Relaxed structures from a DFT study of a neutral S atom on N's site in H-covered GaN(0001)

They can include metastable forms and reference structures, such as a clean host or a free molecule. Learned potentials proposed many of the starting structures, and made any amorphous part.

A slab (B3F9Ga60H18N59S, net moment 1 μB), relaxed in r2SCAN+rVV10 with the first 45 atoms held:
150
Lattice="11.0051 0 0 -5.5026 9.5307 0 0 0 27.5" pbc="T T F"
F 0.544 0.077 6
F 2.546 1.078 6
F 7.915 2.021 6
F 6.047 3.254 6
F 8.049 4.255 6
F 2.412 5.198 6
F 0.545 6.431 6
F 2.546 7.432 6
F -3.091 8.375 6
B 1.834 0 6.457
B 7.337 3.177 6.457
B 1.834 6.354 6.457
H 7.337 0 6.987
H -0.917 1.588 6.987
H 4.586 1.588 6.987
H 1.834 3.177 6.987
H -0.917 4.765 6.987
H 4.585 4.765 6.987
H -3.668 6.354 6.987
H -0.917 7.942 6.987
H 4.585 7.942 6.987
N 1.834 0 7.997
N 7.337 0 7.997
N -0.917 1.588 7.997
N 4.586 1.588 7.997
N 1.834 3.177 7.997
N 7.337 3.177 7.997
N -0.917 4.765 7.997
N 4.585 4.765 7.997
N -3.668 6.354 7.997
N 1.834 6.354 7.997
N -0.917 7.942 7.997
N 4.585 7.942 7.997
Ga 3.668 0 8.635
Ga 9.171 0 8.635
Ga 0.917 1.588 8.635
Ga 6.42 1.588 8.635
Ga -1.834 3.177 8.635
Ga 3.668 3.177 8.635
Ga 0.917 4.765 8.635
Ga 6.42 4.765 8.635
Ga -1.834 6.354 8.635
Ga 3.668 6.354 8.635
Ga -4.585 7.942 8.635
Ga 0.917 7.942 8.635
N 3.675 0.001 10.577
N 9.173 0 10.571
N 0.913 1.594 10.576
N 6.416 1.583 10.579
N -1.827 3.177 10.578
N 3.669 3.177 10.571
N 0.913 4.762 10.579
N 6.415 4.77 10.578
N -1.834 6.353 10.569
N 3.674 6.355 10.578
N 0.914 7.947 10.576
N 6.416 7.936 10.577
Ga 1.833 0 11.21
Ga -0.915 1.591 11.233
Ga 4.586 1.586 11.232
Ga 1.831 3.176 11.225
Ga 7.339 3.178 11.214
Ga -0.918 4.764 11.233
Ga 4.586 4.769 11.23
Ga 1.834 6.356 11.217
Ga 7.335 6.353 11.228
Ga -0.916 7.943 11.227
Ga 4.586 7.94 11.233
Ga 1.833 9.528 11.225
N 1.833 0 13.155
N -0.913 1.589 13.176
N 4.584 1.587 13.177
N 1.832 3.175 13.163
N 7.341 3.178 13.164
N -0.92 4.766 13.175
N 4.583 4.769 13.173
N 1.833 6.359 13.167
N 7.337 6.352 13.164
N -0.917 7.94 13.164
N 4.585 7.941 13.175
N 1.836 9.527 13.163
Ga 9.168 0.002 13.812
Ga 0.927 1.585 13.825
Ga 6.431 1.585 13.8
Ga -1.833 3.175 13.826
Ga 3.659 3.183 13.805
Ga 0.921 4.765 13.807
Ga 6.422 4.766 13.815
Ga -1.838 6.359 13.818
Ga 3.663 6.356 13.826
Ga -4.578 7.943 13.813
Ga 0.912 7.947 13.825
Ga -1.844 9.518 13.809
N 9.166 0.004 15.747
N 6.428 1.579 15.746
N 3.656 3.179 15.749
N 0.924 4.764 15.744
N -1.843 6.367 15.749
N -4.569 7.941 15.746
N 0.94 1.586 15.766
N -1.831 3.171 15.783
N 6.417 4.76 15.757
N 3.661 6.354 15.783
N 0.904 7.961 15.766
N -1.842 9.517 15.755
Ga 4.581 1.58 16.278
Ga -0.886 1.557 16.394
Ga 7.312 3.17 16.402
Ga 4.593 4.741 16.401
Ga -0.905 4.802 16.368
Ga 1.791 6.365 16.395
Ga 7.335 6.352 16.441
Ga 4.612 7.97 16.368
Ga 7.343 0 16.455
Ga 1.83 3.183 16.455
Ga -0.928 7.941 16.456
Ga -3.664 9.52 16.457
N -0.905 4.791 18.313
N 4.601 7.965 18.313
N -0.884 1.562 18.356
N 1.791 3.216 18.373
N 7.365 3.191 18.36
N 4.583 4.797 18.36
N 7.325 6.333 18.352
N 1.795 6.369 18.356
N -0.92 7.872 18.376
N -3.728 9.492 18.376
N 1.89 9.513 18.373
S 4.588 1.592 18.589
Ga -1.779 3.182 18.608
Ga 3.646 6.404 18.608
Ga 0.952 1.586 19.121
Ga 0.873 4.787 19.109
Ga 6.429 4.781 19.113
Ga -1.866 6.306 19.107
Ga 6.394 7.89 19.108
Ga 0.897 7.971 19.121
Ga 3.709 9.503 19.108
Ga 6.774 1.572 19.278
Ga 3.477 3.476 19.277
Ga -2.027 9.197 19.287
H 0.939 1.618 20.67
H 6.378 4.693 20.657
H 0.839 4.817 20.654
H -1.864 6.222 20.654
H 6.321 7.851 20.655
H 0.932 7.975 20.67
H 3.752 9.489 20.653
H 6.885 1.634 20.809
H 3.475 3.603 20.808

A slab (B3F9Ga60H18N59S, net moment 1 μB), relaxed in r2SCAN+rVV10 with the first 45 atoms held:
150
Lattice="11.0051 0 0 -5.5026 9.5307 0 0 0 27.5" pbc="T T F"
F 0.544 0.077 6
F 2.546 1.078 6
F 7.915 2.021 6
F 6.047 3.254 6
F 8.049 4.255 6
F 2.412 5.198 6
F 0.545 6.431 6
F 2.546 7.432 6
F -3.091 8.375 6
B 1.834 0 6.457
B 7.337 3.177 6.457
B 1.834 6.354 6.457
H 7.337 0 6.987
H -0.917 1.588 6.987
H 4.586 1.588 6.987
H 1.834 3.177 6.987
H -0.917 4.765 6.987
H 4.585 4.765 6.987
H -3.668 6.354 6.987
H -0.917 7.942 6.987
H 4.585 7.942 6.987
N 1.834 0 7.997
N 7.337 0 7.997
N -0.917 1.588 7.997
N 4.586 1.588 7.997
N 1.834 3.177 7.997
N 7.337 3.177 7.997
N -0.917 4.765 7.997
N 4.585 4.765 7.997
N -3.668 6.354 7.997
N 1.834 6.354 7.997
N -0.917 7.942 7.997
N 4.585 7.942 7.997
Ga 3.668 0 8.635
Ga 9.171 0 8.635
Ga 0.917 1.588 8.635
Ga 6.42 1.588 8.635
Ga -1.834 3.177 8.635
Ga 3.668 3.177 8.635
Ga 0.917 4.765 8.635
Ga 6.42 4.765 8.635
Ga -1.834 6.354 8.635
Ga 3.668 6.354 8.635
Ga -4.585 7.942 8.635
Ga 0.917 7.942 8.635
N 3.675 0 10.577
N 9.171 -0.001 10.569
N 0.913 1.593 10.582
N 6.417 1.584 10.579
N -1.828 3.177 10.577
N 3.669 3.176 10.571
N 0.914 4.76 10.58
N 6.418 4.77 10.577
N -1.833 6.355 10.571
N 3.675 6.355 10.574
N 0.912 7.948 10.577
N 6.416 7.936 10.577
Ga 7.336 -0.001 11.228
Ga 4.587 1.584 11.229
Ga 10.084 1.59 11.229
Ga 1.833 3.177 11.23
Ga 7.339 3.178 11.218
Ga -0.919 4.763 11.229
Ga 4.587 4.77 11.226
Ga 1.837 6.356 11.21
Ga 7.335 6.354 11.228
Ga -0.917 7.946 11.234
Ga 4.585 7.939 11.231
Ga -3.666 9.527 11.213
N 4.586 1.584 13.171
N 10.08 1.588 13.171
N 1.837 3.178 13.177
N 7.343 3.178 13.168
N -0.923 4.765 13.171
N 4.587 4.771 13.163
N -3.669 6.354 13.165
N 1.839 6.359 13.154
N -0.92 7.947 13.177
N 4.581 7.937 13.169
N -3.664 9.524 13.162
N 1.837 9.529 13.165
Ga 3.665 0.003 13.834
Ga 0.911 1.575 13.788
Ga 6.426 1.587 13.809
Ga -1.832 3.177 13.835
Ga 3.686 3.183 13.8
Ga 0.914 4.785 13.795
Ga 6.419 4.767 13.815
Ga -1.839 6.356 13.813
Ga 3.665 6.351 13.835
Ga 0.922 7.941 13.815
Ga 6.414 7.938 13.816
Ga 3.667 9.522 13.821
N 0.91 1.576 15.737
N 6.424 1.588 15.746
N 3.685 3.186 15.744
N 0.918 4.784 15.741
N 6.415 4.769 15.749
N -1.837 6.357 15.749
N 0.924 7.94 15.749
N 3.661 0.012 15.8
N -1.821 3.177 15.801
N 3.661 6.341 15.776
N 6.408 7.935 15.751
N 3.668 9.517 15.753
Ga 1.836 3.18 16.247
Ga 10.095 1.545 16.407
Ga 4.61 1.622 16.408
Ga 7.309 3.183 16.394
Ga -0.899 4.803 16.409
Ga 7.332 6.354 16.421
Ga -0.898 7.922 16.393
Ga 4.577 7.927 16.444
Ga -3.709 9.515 16.407
Ga 1.836 9.526 16.421
Ga 4.594 4.771 16.458
Ga 1.835 6.364 16.458
N 7.338 0 18.325
N 7.336 3.172 18.343
N -3.669 6.355 18.325
N -0.92 7.939 18.344
N 10.062 1.533 18.374
N 4.652 1.591 18.377
N -0.947 4.824 18.377
N 4.655 4.765 18.381
N 1.8 6.413 18.381
N 4.581 7.934 18.359
N -3.703 9.48 18.375
S 1.835 3.179 18.536
Ga 3.662 0.012 18.643
Ga -1.82 3.178 18.641
Ga 6.504 1.551 19.107
Ga 6.481 4.799 19.105
Ga 3.663 6.343 19.12
Ga -1.908 6.408 19.106
Ga 6.384 7.853 19.109
Ga 0.916 8.012 19.105
Ga 3.61 9.455 19.108
Ga 0.754 1.306 19.282
Ga 4.011 3.199 19.286
Ga 0.766 5.073 19.287
H 6.49 1.6 20.653
H 6.543 4.743 20.651
H -1.86 6.419 20.652
H 6.436 7.907 20.655
H 0.838 8.037 20.651
H 3.63 9.527 20.654
H 0.753 1.305 20.817
H 3.996 3.119 20.82
H 0.704 5.02 20.82

A slab (B3F9Ga60H18N59S, net moment 1 μB), relaxed in r2SCAN+rVV10 with the first 45 atoms held:
150
Lattice="11.0051 0 0 -5.5026 9.5307 0 0 0 27.5" pbc="T T F"
F 0.544 0.077 6
F 2.546 1.078 6
F 7.915 2.021 6
F 6.047 3.254 6
F 8.049 4.255 6
F 2.412 5.198 6
F 0.545 6.431 6
F 2.546 7.432 6
F -3.091 8.375 6
B 1.834 0 6.457
B 7.337 3.177 6.457
B 1.834 6.354 6.457
H 7.337 0 6.987
H -0.917 1.588 6.987
H 4.586 1.588 6.987
H 1.834 3.177 6.987
H -0.917 4.765 6.987
H 4.585 4.765 6.987
H -3.668 6.354 6.987
H -0.917 7.942 6.987
H 4.585 7.942 6.987
N 1.834 0 7.997
N 7.337 0 7.997
N -0.917 1.588 7.997
N 4.586 1.588 7.997
N 1.834 3.177 7.997
N 7.337 3.177 7.997
N -0.917 4.765 7.997
N 4.585 4.765 7.997
N -3.668 6.354 7.997
N 1.834 6.354 7.997
N -0.917 7.942 7.997
N 4.585 7.942 7.997
Ga 3.668 0 8.635
Ga 9.171 0 8.635
Ga 0.917 1.588 8.635
Ga 6.42 1.588 8.635
Ga -1.834 3.177 8.635
Ga 3.668 3.177 8.635
Ga 0.917 4.765 8.635
Ga 6.42 4.765 8.635
Ga -1.834 6.354 8.635
Ga 3.668 6.354 8.635
Ga -4.585 7.942 8.635
Ga 0.917 7.942 8.635
N 3.675 0 10.574
N 0.913 1.594 10.58
N 6.418 1.584 10.577
N -1.828 3.177 10.577
N 3.669 3.177 10.571
N 0.914 4.761 10.582
N 6.417 4.769 10.579
N -1.834 6.355 10.569
N 3.675 6.355 10.577
N 0.913 7.948 10.577
N 6.415 7.936 10.577
N 3.669 9.53 10.571
Ga 7.335 0 11.228
Ga -0.919 1.591 11.229
Ga 4.587 1.584 11.226
Ga 1.833 3.176 11.23
Ga 7.339 3.176 11.218
Ga -0.92 4.764 11.229
Ga 4.586 4.77 11.229
Ga -3.669 6.354 11.228
Ga 1.837 6.357 11.213
Ga -0.918 7.946 11.231
Ga 4.586 7.939 11.234
Ga -3.666 9.528 11.21
N 7.336 0 13.165
N 4.587 1.583 13.163
N 10.082 1.589 13.171
N 1.836 3.175 13.177
N 7.343 3.176 13.168
N -0.925 4.766 13.171
N 4.586 4.77 13.171
N -3.666 6.355 13.165
N 1.838 6.36 13.162
N -0.921 7.948 13.169
N 4.583 7.937 13.177
N -3.663 9.526 13.154
Ga 3.665 0.003 13.835
Ga 0.914 1.569 13.796
Ga 6.419 1.587 13.815
Ga -1.832 3.177 13.835
Ga 3.686 3.171 13.801
Ga 0.911 4.779 13.788
Ga 6.425 4.767 13.809
Ga -1.836 6.363 13.821
Ga 3.665 6.351 13.835
Ga -4.581 7.944 13.815
Ga 0.911 7.947 13.816
Ga 3.663 9.528 13.813
N 0.917 1.57 15.741
N 6.415 1.585 15.749
N 3.684 3.168 15.744
N 0.91 4.778 15.737
N 6.424 4.766 15.746
N -4.579 7.945 15.749
N 3.666 9.528 15.749
N 3.661 0.013 15.776
N -1.821 3.177 15.801
N 3.661 6.342 15.801
N -1.835 6.368 15.753
N 0.906 7.949 15.75
Ga 1.836 3.174 16.248
Ga 7.332 0 16.421
Ga 10.106 1.551 16.409
Ga 7.309 3.171 16.394
Ga 4.61 4.732 16.409
Ga -0.91 4.809 16.407
Ga -3.666 6.358 16.421
Ga 1.793 6.37 16.408
Ga -0.926 7.958 16.444
Ga 4.605 7.963 16.393
Ga 4.594 1.582 16.459
Ga -3.668 9.521 16.459
N 7.336 3.182 18.344
N -3.667 6.354 18.325
N 4.582 7.945 18.343
N 1.833 9.529 18.325
N 10.057 1.53 18.377
N 4.655 1.589 18.38
N -0.943 4.821 18.375
N 4.652 4.763 18.377
N 1.799 6.405 18.375
N -0.921 7.95 18.358
N -3.704 9.471 18.381
S 1.835 3.175 18.537
Ga -1.82 3.176 18.641
Ga 3.662 6.341 18.641
Ga 3.663 0.011 19.122
Ga 6.482 1.555 19.104
Ga 6.504 4.803 19.107
Ga -1.893 6.431 19.107
Ga 6.417 7.872 19.104
Ga 0.88 8.032 19.108
Ga 3.594 9.476 19.106
Ga 0.765 1.28 19.287
Ga 4.012 3.155 19.286
Ga 0.754 5.048 19.283
H 6.541 1.609 20.651
H 6.49 4.754 20.653
H -1.872 6.361 20.654
H 6.34 7.847 20.651
H 0.931 7.979 20.655
H 3.643 9.464 20.652
H 0.704 1.332 20.821
H 3.998 3.233 20.82
H 0.753 5.05 20.818

A slab (B3F9Ga60H18N59S, net moment 1 μB), relaxed in r2SCAN+rVV10 with the first 45 atoms held:
150
Lattice="11.0051 0 0 -5.5026 9.5307 0 0 0 27.5" pbc="T T F"
F 0.544 0.077 6
F 2.546 1.078 6
F 7.915 2.021 6
F 6.047 3.254 6
F 8.049 4.255 6
F 2.412 5.198 6
F 0.545 6.431 6
F 2.546 7.432 6
F -3.091 8.375 6
B 1.834 0 6.457
B 7.337 3.177 6.457
B 1.834 6.354 6.457
H 7.337 0 6.987
H -0.917 1.588 6.987
H 4.586 1.588 6.987
H 1.834 3.177 6.987
H -0.917 4.765 6.987
H 4.585 4.765 6.987
H -3.668 6.354 6.987
H -0.917 7.942 6.987
H 4.585 7.942 6.987
N 1.834 0 7.997
N 7.337 0 7.997
N -0.917 1.588 7.997
N 4.586 1.588 7.997
N 1.834 3.177 7.997
N 7.337 3.177 7.997
N -0.917 4.765 7.997
N 4.585 4.765 7.997
N -3.668 6.354 7.997
N 1.834 6.354 7.997
N -0.917 7.942 7.997
N 4.585 7.942 7.997
Ga 3.668 0 8.635
Ga 9.171 0 8.635
Ga 0.917 1.588 8.635
Ga 6.42 1.588 8.635
Ga -1.834 3.177 8.635
Ga 3.668 3.177 8.635
Ga 0.917 4.765 8.635
Ga 6.42 4.765 8.635
Ga -1.834 6.354 8.635
Ga 3.668 6.354 8.635
Ga -4.585 7.942 8.635
Ga 0.917 7.942 8.635
N 9.172 0 10.572
N 0.905 1.584 10.575
N 6.428 1.582 10.575
N -1.829 3.177 10.582
N 3.669 3.177 10.579
N 0.906 4.769 10.574
N 6.428 4.773 10.573
N -1.833 6.354 10.574
N 3.671 6.365 10.572
N 0.914 7.946 10.581
N 6.417 7.939 10.581
N -1.832 9.519 10.574
Ga 4.601 1.561 11.198
Ga 10.081 1.59 11.242
Ga 1.803 3.177 11.195
Ga 7.339 3.178 11.228
Ga -0.922 4.764 11.242
Ga 4.6 4.794 11.197
Ga -3.667 6.359 11.238
Ga 1.835 6.354 11.227
Ga -0.913 7.939 11.241
Ga 4.589 7.945 11.24
Ga -3.668 9.529 11.228
Ga 1.837 9.524 11.237
N 4.601 1.558 13.138
N 1.802 3.178 13.132
N 4.6 4.795 13.133
N 1.839 0.007 13.183
N 10.081 1.591 13.184
N 7.33 3.18 13.182
N -0.922 4.763 13.184
N 1.841 6.346 13.178
N -3.669 6.36 13.176
N -0.913 7.94 13.183
N 4.588 7.943 13.178
N 1.837 9.523 13.174
Ga 3.669 3.178 13.542
Ga 0.91 1.59 13.833
Ga 6.43 1.579 13.827
Ga 0.913 4.769 13.84
Ga 6.42 4.776 13.838
Ga -1.839 6.355 13.829
Ga -4.586 7.946 13.843
Ga 0.925 7.934 13.843
Ga -1.833 9.522 13.845
Ga 3.667 9.524 13.834
Ga 9.164 3.178 13.85
Ga 3.671 6.361 13.85
N 0.872 1.575 15.777
N 6.471 1.556 15.768
S 3.661 3.193 15.786
N 9.155 3.179 15.805
N 0.878 4.785 15.781
N 6.451 4.805 15.778
N -1.841 6.359 15.76
N 3.674 6.403 15.79
N 0.932 7.927 15.778
N -4.583 7.952 15.778
N -1.827 9.484 15.803
N 3.664 9.52 15.762
Ga 1.806 0.004 16.45
Ga 10.052 1.546 16.436
Ga 7.296 3.186 16.442
Ga -0.945 4.805 16.437
Ga -0.885 7.879 16.44
Ga 4.746 1.379 16.541
Ga 1.844 6.348 16.497
Ga -3.64 6.391 16.482
Ga 4.595 7.983 16.484
Ga 1.871 9.49 16.481
Ga 1.547 3.181 16.599
Ga 4.727 5.022 16.606
N 1.807 0.01 18.4
N 4.613 1.561 18.447
N 10.093 1.571 18.386
N 7.302 3.169 18.389
N -0.922 4.784 18.388
N 1.814 6.345 18.405
N 7.333 6.356 18.387
N -0.914 7.91 18.386
N 4.592 7.96 18.393
N 1.836 9.521 18.385
N 1.792 3.178 18.459
N 4.61 4.784 18.469
Ga 9.16 3.174 18.679
Ga -1.853 9.496 18.734
Ga 3.654 3.196 19.144
Ga 0.938 7.94 19.15
Ga 6.464 1.55 19.185
Ga 0.903 1.593 19.196
Ga 0.913 4.791 19.195
Ga 6.439 4.788 19.192
Ga -1.872 6.35 19.155
Ga 3.65 6.386 19.194
Ga 6.398 7.917 19.151
Ga 3.653 9.506 19.154
H 9.165 0.054 20.697
H 0.866 1.53 20.737
H 6.48 1.597 20.726
H 3.665 3.108 20.689
H 6.547 4.739 20.731
H 0.821 4.783 20.736
H -1.832 6.361 20.699
H -4.538 7.96 20.695
H 0.855 7.984 20.694

A slab (B3F9Ga60H18N59S, net moment 1 μB), relaxed in r2SCAN+rVV10 with the first 45 atoms held:
150
Lattice="11.0051 0 0 -5.5026 9.5307 0 0 0 27.5" pbc="T T F"
F 0.544 0.077 6
F 2.546 1.078 6
F 7.915 2.021 6
F 6.047 3.254 6
F 8.049 4.255 6
F 2.412 5.198 6
F 0.545 6.431 6
F 2.546 7.432 6
F -3.091 8.375 6
B 1.834 0 6.457
B 7.337 3.177 6.457
B 1.834 6.354 6.457
H 7.337 0 6.987
H -0.917 1.588 6.987
H 4.586 1.588 6.987
H 1.834 3.177 6.987
H -0.917 4.765 6.987
H 4.585 4.765 6.987
H -3.668 6.354 6.987
H -0.917 7.942 6.987
H 4.585 7.942 6.987
N 1.834 0 7.997
N 7.337 0 7.997
N -0.917 1.588 7.997
N 4.586 1.588 7.997
N 1.834 3.177 7.997
N 7.337 3.177 7.997
N -0.917 4.765 7.997
N 4.585 4.765 7.997
N -3.668 6.354 7.997
N 1.834 6.354 7.997
N -0.917 7.942 7.997
N 4.585 7.942 7.997
Ga 3.668 0 8.635
Ga 9.171 0 8.635
Ga 0.917 1.588 8.635
Ga 6.42 1.588 8.635
Ga -1.834 3.177 8.635
Ga 3.668 3.177 8.635
Ga 0.917 4.765 8.635
Ga 6.42 4.765 8.635
Ga -1.834 6.354 8.635
Ga 3.668 6.354 8.635
Ga -4.585 7.942 8.635
Ga 0.917 7.942 8.635
N 3.675 0 10.586
N 9.17 0 10.575
N 0.906 1.603 10.573
N 6.428 1.585 10.573
N -1.828 3.177 10.581
N 3.665 3.188 10.565
N 0.914 4.759 10.583
N 6.417 4.771 10.583
N -1.838 6.343 10.565
N 3.675 6.354 10.581
N 0.925 7.946 10.573
N 6.409 7.928 10.573
Ga 1.805 0 11.179
Ga 7.335 0 11.241
Ga 4.601 1.613 11.196
Ga 10.083 1.591 11.241
Ga 1.833 3.177 11.241
Ga 7.341 3.181 11.225
Ga -0.914 4.759 11.242
Ga 4.588 4.772 11.242
Ga 1.838 6.35 11.225
Ga 7.335 6.354 11.241
Ga -0.902 7.918 11.196
Ga 4.581 7.94 11.242
N 1.801 0 13.123
N 4.6 1.617 13.132
N -0.902 7.913 13.132
N 7.326 0 13.184
N 10.083 1.586 13.183
N 1.841 3.167 13.184
N 7.337 3.181 13.175
N -0.915 4.764 13.183
N 4.587 4.767 13.183
N 1.835 6.35 13.175
N -3.662 6.364 13.184
N 4.581 7.944 13.183
Ga 3.666 0 13.544
Ga 9.16 0 13.839
Ga 0.913 1.585 13.84
Ga 6.421 1.594 13.84
Ga 3.672 3.18 13.844
Ga 9.169 3.177 13.836
Ga 0.923 4.758 13.834
Ga 6.426 4.773 13.834
Ga -1.831 6.351 13.844
Ga 3.666 6.354 13.836
Ga 0.918 7.936 13.84
Ga 6.416 7.945 13.84
S 3.668 0 15.791
N 9.148 0 15.775
N 0.88 1.604 15.779
N 6.452 1.613 15.779
N -1.835 3.177 15.785
N 3.673 3.217 15.782
N 0.929 4.746 15.772
N 6.431 4.785 15.772
N -1.83 6.313 15.782
N 3.668 6.354 15.785
N 0.95 7.918 15.779
N 6.382 7.927 15.779
Ga 10.06 1.576 16.433
Ga 7.339 3.208 16.433
Ga -0.891 4.747 16.433
Ga 4.611 4.784 16.433
Ga 1.837 6.323 16.433
Ga 4.557 7.955 16.433
Ga 7.323 0 16.492
Ga 1.84 3.165 16.492
Ga -3.662 6.365 16.492
Ga 1.556 0 16.603
Ga 4.725 1.829 16.603
Ga -0.778 7.701 16.603
N 7.325 0 18.397
N 10.087 1.569 18.384
N 1.839 3.167 18.397
N 7.32 3.187 18.384
N -0.9 4.774 18.384
N 4.603 4.756 18.384
N 1.817 6.343 18.384
N -3.663 6.364 18.397
N 4.585 7.962 18.384
N 1.775 0 18.472
N 4.615 1.639 18.472
N -0.888 7.891 18.472
Ga -1.834 3.177 18.695
Ga 3.668 6.354 18.695
Ga 3.668 0 19.137
Ga 9.138 0 19.146
Ga 0.933 4.737 19.147
Ga 6.436 4.794 19.147
Ga 0.915 1.615 19.193
Ga 6.443 1.577 19.193
Ga 3.646 3.192 19.193
Ga -1.857 6.339 19.193
Ga 6.418 7.916 19.193
Ga 0.941 7.954 19.193
H 9.19 0 20.69
H 6.55 1.625 20.733
H 0.82 1.683 20.733
H 3.634 3.308 20.733
H 6.41 4.749 20.691
H 0.907 4.782 20.691
H -1.868 6.223 20.733
H 6.323 7.847 20.733
H 1.048 7.906 20.733

A slab (B3F9Ga60H18N59S, net moment 1 μB), relaxed in r2SCAN+rVV10 with the first 45 atoms held:
150
Lattice="11.0051 0 0 -5.5026 9.5307 0 0 0 27.5" pbc="T T F"
F 0.544 0.077 6
F 2.546 1.078 6
F 7.915 2.021 6
F 6.047 3.254 6
F 8.049 4.255 6
F 2.412 5.198 6
F 0.545 6.431 6
F 2.546 7.432 6
F -3.091 8.375 6
B 1.834 0 6.457
B 7.337 3.177 6.457
B 1.834 6.354 6.457
H 7.337 0 6.987
H -0.917 1.588 6.987
H 4.586 1.588 6.987
H 1.834 3.177 6.987
H -0.917 4.765 6.987
H 4.585 4.765 6.987
H -3.668 6.354 6.987
H -0.917 7.942 6.987
H 4.585 7.942 6.987
N 1.834 0 7.997
N 7.337 0 7.997
N -0.917 1.588 7.997
N 4.586 1.588 7.997
N 1.834 3.177 7.997
N 7.337 3.177 7.997
N -0.917 4.765 7.997
N 4.585 4.765 7.997
N -3.668 6.354 7.997
N 1.834 6.354 7.997
N -0.917 7.942 7.997
N 4.585 7.942 7.997
Ga 3.668 0 8.635
Ga 9.171 0 8.635
Ga 0.917 1.588 8.635
Ga 6.42 1.588 8.635
Ga -1.834 3.177 8.635
Ga 3.668 3.177 8.635
Ga 0.917 4.765 8.635
Ga 6.42 4.765 8.635
Ga -1.834 6.354 8.635
Ga 3.668 6.354 8.635
Ga -4.585 7.942 8.635
Ga 0.917 7.942 8.635
N 9.176 0.002 10.575
N 0.921 1.593 10.589
N 6.445 1.582 10.563
N -1.823 3.174 10.582
N 3.656 3.2 10.555
N 0.914 4.765 10.583
N 6.412 4.763 10.59
N -1.838 6.351 10.573
N 3.671 6.356 10.582
N 6.417 7.931 10.581
N 0.91 7.953 10.589
N -1.841 9.506 10.561
Ga 4.586 1.587 10.996
Ga 7.351 3.183 11.239
Ga -0.917 4.763 11.242
Ga 1.833 6.357 11.239
Ga 4.587 7.939 11.242
Ga -3.679 9.522 11.237
Ga -0.912 1.59 11.255
Ga 1.821 3.183 11.251
Ga 4.585 4.781 11.255
Ga 7.334 6.35 11.251
Ga -0.917 7.93 11.253
Ga 1.845 9.523 11.251
N -0.904 1.589 13.196
S 4.583 1.587 13.217
N 1.79 3.206 13.19
N 7.388 3.198 13.189
N -0.92 4.765 13.18
N 4.579 4.819 13.198
N 7.332 6.342 13.189
N 1.829 6.366 13.188
N -0.924 7.889 13.193
N 4.585 7.941 13.18
N -3.71 9.499 13.185
N 1.884 9.506 13.19
Ga 0.927 1.584 13.878
Ga -1.787 3.189 13.878
Ga 0.884 4.8 13.862
Ga 6.42 4.762 13.872
Ga -1.849 6.309 13.873
Ga 3.653 6.402 13.878
Ga 0.912 7.947 13.878
Ga 6.39 7.908 13.869
Ga 3.714 9.518 13.866
Ga 6.709 1.585 13.971
Ga 3.52 3.425 13.976
Ga -1.982 9.277 13.985
N 9.173 -0.001 15.793
N 0.932 1.587 15.801
N 6.451 1.582 15.843
N -1.828 3.179 15.821
N 3.648 3.2 15.847
N 0.916 4.767 15.79
N 6.42 4.765 15.797
N -1.839 6.357 15.797
N 3.667 6.36 15.821
N -4.579 7.94 15.794
N 0.91 7.953 15.801
N -1.852 9.499 15.856
Ga -0.895 1.564 16.466
Ga 4.583 1.582 16.492
Ga 1.811 3.177 16.537
Ga 7.32 3.192 16.495
Ga -0.904 4.797 16.471
Ga 4.608 4.758 16.495
Ga -3.665 6.358 16.511
Ga 1.802 6.36 16.466
Ga -0.91 7.924 16.542
Ga 4.608 7.968 16.471
Ga -3.687 9.527 16.542
Ga 1.846 9.511 16.536
N 1.808 0 18.439
N 4.596 1.605 18.393
N 10.094 1.568 18.407
N 1.828 3.174 18.428
N 7.322 3.189 18.428
N -0.9 4.781 18.411
N 4.604 4.759 18.428
N 1.814 6.348 18.407
N -3.666 6.358 18.41
N -0.903 7.92 18.439
N 4.591 7.965 18.411
N 1.835 9.524 18.428
Ga -1.827 3.177 18.718
Ga 3.665 6.36 18.718
Ga 3.671 0.005 19.155
Ga 9.144 0.001 19.18
Ga 0.933 1.589 19.191
Ga 6.404 1.567 19.169
Ga 3.659 3.151 19.168
Ga 0.933 4.742 19.181
Ga 6.441 4.801 19.189
Ga -1.849 6.369 19.182
Ga -4.564 7.937 19.183
Ga 0.909 7.957 19.191
H 9.196 0.006 20.724
H 0.845 1.625 20.733
H 6.444 1.615 20.713
H 3.679 3.21 20.712
H 0.91 4.79 20.724
H 6.424 4.77 20.732
H -1.849 6.278 20.725
H 0.985 7.899 20.733
H 6.362 7.891 20.725
